[PBE] monoclinic Co2GeNi2Si in Pm: DOS within ~0.4 eV of EF = 0.742 states/eV per atom, spin polarisation near the Fermi level = -22.31 %, max. atomic spin moment ms = 0.581 μB
[revPBE+D3(BJ)] monoclinic AlAsGa3N2P in Cm (remark: doubtful): DOS within ~0.4 eV of EF = 0.078 states/eV per atom
[rSCAN] TaNbN in P31m, S substituting for N (site 1 of 2), 1 in 9: DOS within ~0.4 eV of EF = 0.440 states/eV per atom
[r²SCAN] LiRh2Si2 in P4/mbm, neutral Rh vacancy, 30-atom cell: DOS within ~0.4 eV of EF = 0.254 states/eV per atom
[r2SCAN+D3(BJ)] trigonal S4SnTa in P-3m1: DOS within ~0.4 eV of EF = 0.279 states/eV per atom
[PW91] trigonal diniobium carbide (Nb2C) in P-3m1, substitutional sulfur on the carbon site, 25% S: DOS within ~0.4 eV of EF = 0.534 states/eV per atom
[PBE] (11-20) hexagonal AsPtSr surface in P6_3/mmc, 4.3 Å film: DOS within ~0.4 eV of EF = 0.598 states/eV per atom
[PBEsol] rhombohedral Ge7Sn in R3m: DOS within ~0.4 eV of EF = 0.074 states/eV per atom
[optB88-vdW] cubic AlInNb6 in Pm-3, substitutional tantalum on the niobium site, 16.7% Ta: DOS within ~0.4 eV of EF = 1.270 states/eV per atom
[LDA] CuS in Cmcm, P substituting for S (5-fold site), 5.56% P: DOS within ~0.4 eV of EF = 0.335 states/eV per atom
[PBE+D3(BJ)] orthorhombic MoNbSe8W2 in Pmm2, neutral vacant tungsten site (site 1 of 2), 24-atom cell: DOS within ~0.4 eV of EF = 0.617 states/eV per atom
[LDA] rhombohedral Al2C3Ti5 in R-3m, substitutional indium on the aluminum site, 25% In: DOS within ~0.4 eV of EF = 0.344 states/eV per atom